{"compound": "wurtzite beryllium monoxide", "space_group": "P6_3mc, no. 186", "method": "r²SCAN", "nearest-neighbor O–Be distance (3 Be atoms) [angstrom]": 1.64, "force constant k of the O–Be stretch (3 nearest Be atoms) [eV/Å²]": 5.0, "d(O–Be) for the 4th nearest Be atom [angstrom]": 1.65, "O–Be stretching force constant for the 4th nearest Be atom [eV/Å²]": 4.6}